First-principles data

r2SCAN+rVV10 gives the (100) surface of monoclinic CoRuSbTe$_3$ (P2$_1$) (spin polarization neglected) a γ$_{surf}$ of 1.12 J m-2. r2SCAN meta-GGA predicts that rhombohedral Au$_2$TlAl$_3$ (R-3m) has an average volume per atom of 21.0 Å³/atom. band alignment in G0W0 (on r2SCAN's bands) gives the (10-12) surface of TlGeAsO6 (P-31c) an ionization energy (G0W0) of 9.45 eV and a G0W0 electron affinity of the most stable surface of 6.70 eV. r2SCAN+rVV10 predicts that Rh5Bi8 (P-1) has an E$_{form}$ of -0.19 eV/atom. r2SCAN meta-GGA predicts that MAX-phase Zr$_2$InN has a modulus of elasticity in shear of 86 GPa and a tensile modulus of 216 GPa. r2SCAN meta-GGA predicts that cubic lutetium aluminium garnet (Ia-3d) has a mass per unit volume of 6.70 g/cm³, an energy relative to competing phases of -24 meV per atom and an E$_{coh}$ per atom of 6.79 eV/atom. Experimentally, Lu3Al5O12 (Ia-3d) has a density of 6.68 g/cm³ (Ce3+-activated phosphor). RPA, on RPBE's structures gives the (101) surface of orthorhombic Pt$_3$GaSi$_5$ (Imm2) (sites: 2) a H adsorption energy (RPA) of -0.01 eV, a ΔE$_{ads}$ of CO at the RPA level of 0.27 eV and a RPA adsorption energy of H relative to that of CO of -0.28 eV. HSE06 hybrid DFT predicts that hexagonal YB$_3$C$_3$ (P6$_3$22) has an average volume per atom of 11.4 Å³/atom.